Simulation summary

Task: estimate the GGA-PBE result for HfV2O6 [C222] (-2% biaxial strain in the (100) plane).
Answer: maximum first-shell O–neighbour separation r_max 1.943 Å and (100) out-of-plane strain 2.685 %